{"formula": "amorphous SiOCN containing 11 atomic percent hydrogen (modeled as Si40O40N18C10H14)", "case": "one H2 molecule, at the bottleneck of one cell, ring of 11 Si, 5 N and 6 O atoms, centered 1.84 Å from the nearest atom of the unperturbed glass, shortest contact H–H 1.86 Å", "xc": "r2SCAN+rVV10", "remark": "the glass is a bond-switching model; one of the path's saddles is unconfirmed, so the barrier may be too low", "length of the activated jump [Å]": 3.9, "maximum net displacement of a glass atom in the jump over the barrier [Å]": 0.0, "barrier height of that single hop above the higher of its two minima, at coarser numerical settings [eV]": 0.06, "barrier height of that single hop above the lower of its two minima, at coarser numerical settings [eV]": 0.13}
{"formula": "FSG (SiOF) with 7 at.% F (modeled as Si36F8O68)", "case": "one HF molecule, at the migration bottleneck of one glass model, inside a ring with 13 Si and 13 O members, centred 2.34 Å from the nearest atom before gas insertion, tightest contact 1.80 Å from guest H to host O", "xc": "r2SCAN+rVV10", "remark": "the glass is a bond-switching model", "length of the activated jump [Å]": 2.5, "maximum net displacement of a glass atom in the jump over the barrier [Å]": 0.4, "barrier height of that single hop above the higher of its two minima, at coarser numerical settings [eV]": 0.08, "barrier height of that single hop above the lower of its two minima, at coarser numerical settings [eV]": 0.11}
{"formula": "amorphous Al2O3", "case": "one H2 molecule, at one cell's bottleneck, in a ring of 4 Al and 4 O atoms, centred 1.88 Å from the nearest atom of the undisturbed glass, closest contact H to O 1.99 Å", "xc": "r2SCAN+rVV10", "remark": "a learned potential made the glass", "length of the activated jump [Å]": 3.7, "maximum net displacement of a glass atom in the jump over the barrier [Å]": 0.2, "barrier height of that single hop above the higher of its two minima, at coarser numerical settings [eV]": 1.35, "barrier height of that single hop above the lower of its two minima, at coarser numerical settings [eV]": 1.37}
{"formula": "hydrogenated amorphous carbon (a-C:H) with 36% H (modelled as C96H54)", "case": "one N2 molecule, at one cell's bottleneck, in a ring of 21 C atoms, centred 1.34 Å from the nearest atom of the undisturbed glass, closest contact N to H 2.03 Å", "xc": "r2SCAN+rVV10", "remark": "the glass is a bond-switching model; for the intact gas, which may also react with the glass", "length of the activated jump [Å]": 5.6, "maximum net displacement of a glass atom in the jump over the barrier [Å]": 0.5, "barrier height of that single hop above the higher of its two minima, at coarser numerical settings [eV]": 1.07, "barrier height of that single hop above the lower of its two minima, at coarser numerical settings [eV]": 1.75}
{"formula": "amorphous carbon-doped silicon oxide (SiCOH) with a methyl/Si molar ratio of one third (represented by Si30C10O55H30)", "case": "one CO2 molecule, diffusion bottleneck in a single cell, Si11O11 ring, centred 2.1 Å from the closest atom of the pristine glass, closest contact O···H at 2.34 Å", "xc": "r2SCAN+rVV10", "remark": "the glass is a bond-switching model", "length of the activated jump [Å]": 6.9, "maximum net displacement of a glass atom in the jump over the barrier [Å]": 1.5, "barrier height of that single hop above the higher of its two minima, at coarser numerical settings [eV]": 0.17, "barrier height of that single hop above the lower of its two minima, at coarser numerical settings [eV]": 0.75}
{"formula": "Si4O5N2 glass", "case": "one Xe atom, closest guest–host pair Xe···O at 2.56 Å, in one cell's bottleneck, bounded by a ring of 7 Si, 2 N and 5 O and centred 1.6 Å from the nearest atom of the glass without the guest", "xc": "r2SCAN+rVV10", "remark": "a learned potential made the glass", "length of the activated jump [Å]": 6.0, "maximum net displacement of a glass atom in the jump over the barrier [Å]": 0.5, "barrier height of that single hop above the higher of its two minima, at coarser numerical settings [eV]": 3.60, "barrier height of that single hop above the lower of its two minima, at coarser numerical settings [eV]": 4.71}
{"formula": "a-SiO2 (1 OH per 6 Si, Si36O75H6 supercell)", "case": "one Kr atom, at the migration bottleneck of one glass model, inside a ring with 9 Si and 9 O members, centred 2.09 Å from the nearest atom before gas insertion, tightest contact 2.74 Å from guest Kr to host O", "xc": "r2SCAN+rVV10", "remark": "the glass is a bond-switching model", "length of the activated jump [Å]": 4.7, "maximum net displacement of a glass atom in the jump over the barrier [Å]": 0.8, "barrier height of that single hop above the higher of its two minima, at coarser numerical settings [eV]": 0.52, "barrier height of that single hop above the lower of its two minima, at coarser numerical settings [eV]": 2.06}
{"formula": "Ga2O3 glass", "case": "one H2 molecule, at the migration bottleneck of one glass model, inside a ring with 5 Ga and 5 O members, centred 1.83 Å from the nearest atom before gas insertion, tightest contact 1.72 Å from guest H to host O", "xc": "r2SCAN+rVV10", "remark": "a learned potential made the glass; bonds of the glass change; for the intact gas, which may also react with the glass", "length of the activated jump [Å]": 4.2, "maximum net displacement of a glass atom in the jump over the barrier [Å]": 0.4, "barrier height of that single hop above the higher of its two minima, at coarser numerical settings [eV]": 1.08, "barrier height of that single hop above the lower of its two minima, at coarser numerical settings [eV]": 1.20}
{"formula": "P-doped amorphous SiO2 (PSG) with eight Si atoms for every P atom (simulation cell Si32P4O74)", "case": "one He atom, closest guest–host pair He···O at 2.41 Å, in one cell's bottleneck, bounded by a ring of 9 Si, 1 P and 10 O and centred 2.21 Å from the nearest atom of the glass without the guest", "xc": "r2SCAN+rVV10", "remark": "the glass is a bond-switching model", "length of the activated jump [Å]": 5.6, "maximum net displacement of a glass atom in the jump over the barrier [Å]": 0.0, "barrier height of that single hop above the higher of its two minima, at coarser numerical settings [eV]": 0.22, "barrier height of that single hop above the lower of its two minima, at coarser numerical settings [eV]": 0.22}
{"formula": "Si27C18O45H54 model of porous organosilicate glass (SiCOH) with two methyls for every three silicon atoms", "case": "one H2 molecule, at one supercell's bottleneck, with a closest H–H contact of 2.83 Å and its centre 2.78 Å from the nearest atom of the empty host", "xc": "r2SCAN+rVV10", "remark": "the glass is a bond-switching model; a lower path may be missing", "length of the activated jump [Å]": 2.9, "maximum net displacement of a glass atom in the jump over the barrier [Å]": 0.1, "barrier height of that single hop above the higher of its two minima, at coarser numerical settings [eV]": 0.01, "barrier height of that single hop above the lower of its two minima, at coarser numerical settings [eV]": 0.03}
{"formula": "borophosphosilicate glass (BPSG) with 3 B and 2 P atoms per 14 Si atoms (Si28B6P4O75 cell)", "case": "one NO molecule, at the bottleneck of one simulation cell, in a ring of 5 Si, 1 B, 1 P and 7 O atoms, centered 1.95 Å from the nearest atom of the unperturbed glass, shortest contact N–O 2.36 Å", "xc": "r2SCAN+rVV10", "remark": "the glass is a bond-switching model; the search can miss sites where the gas takes an electron or reacts", "length of the activated jump [Å]": 4.7, "maximum net displacement of a glass atom in the jump over the barrier [Å]": 0.4, "barrier height of that single hop above the higher of its two minima, at coarser numerical settings [eV]": 0.31, "barrier height of that single hop above the lower of its two minima, at coarser numerical settings [eV]": 0.71}
{"formula": "low-density amorphous SiO2", "case": "one N2 molecule, at the migration bottleneck of one glass model, inside a ring with 8 Si and 8 O members, centred 2.37 Å from the nearest atom before gas insertion, tightest contact 2.64 Å from guest N to host O", "xc": "r2SCAN+rVV10", "remark": "the glass is a bond-switching model", "length of the activated jump [Å]": 4.5, "maximum net displacement of a glass atom in the jump over the barrier [Å]": 0.3, "barrier height of that single hop above the higher of its two minima, at coarser numerical settings [eV]": 0.31, "barrier height of that single hop above the lower of its two minima, at coarser numerical settings [eV]": 0.73}
{"formula": "TiO2 glass", "case": "one Ne atom, at the migration bottleneck of one glass model, inside a ring with 4 Ti and 4 O members, centred 0.99 Å from the nearest atom before gas insertion, tightest contact 2.19 Å from guest Ne to host O", "xc": "r2SCAN+rVV10", "remark": "a learned potential made the glass; bonds of the glass change", "length of the activated jump [Å]": 5.7, "maximum net displacement of a glass atom in the jump over the barrier [Å]": 0.5, "barrier height of that single hop above the higher of its two minima, at coarser numerical settings [eV]": 1.87, "barrier height of that single hop above the lower of its two minima, at coarser numerical settings [eV]": 1.88}
{"formula": "glassy SiO_x at x = 1.75 (Si40O70 structural model)", "case": "one H2O molecule, at the migration bottleneck of one glass model, inside a ring with 11 Si and 9 O members, centred 2.03 Å from the nearest atom before gas insertion, tightest contact 1.68 Å from guest H to host O", "xc": "r2SCAN+rVV10", "remark": "the glass is a bond-switching model", "length of the activated jump [Å]": 5.1, "maximum net displacement of a glass atom in the jump over the barrier [Å]": 0.1, "barrier height of that single hop above the higher of its two minima, at coarser numerical settings [eV]": 0.72, "barrier height of that single hop above the lower of its two minima, at coarser numerical settings [eV]": 0.75}
{"formula": "a-Si:H with C_H = 10 at.% (simulation cell: H12Si108)", "case": "one CH4 molecule, diffusion bottleneck of a single cell, 11-atom Si ring, center 2.05 Å from the nearest atom of the guest-free host, shortest contact d(H–Si) = 1.78 Å", "xc": "r2SCAN+rVV10", "remark": "a learned potential made the glass; bonds of the glass change; a lower path may be missing", "length of the activated jump [Å]": 1.8, "maximum net displacement of a glass atom in the jump over the barrier [Å]": 1.5, "barrier height of that single hop above the higher of its two minima, at coarser numerical settings [eV]": 0.27, "barrier height of that single hop above the lower of its two minima, at coarser numerical settings [eV]": 1.75}
{"formula": "amorphous Ta2O5", "case": "one H2O molecule, at one cell's bottleneck, in a ring of 6 Ta and 6 O atoms, centred 2.34 Å from the nearest atom of the undisturbed glass, closest contact H to O 1.69 Å", "xc": "r2SCAN+rVV10", "remark": "a learned potential made the glass; for the intact gas, which may also react with the glass", "length of the activated jump [Å]": 2.6, "maximum net displacement of a glass atom in the jump over the barrier [Å]": 0.4, "barrier height of that single hop above the higher of its two minima, at coarser numerical settings [eV]": 0.58, "barrier height of that single hop above the lower of its two minima, at coarser numerical settings [eV]": 0.62}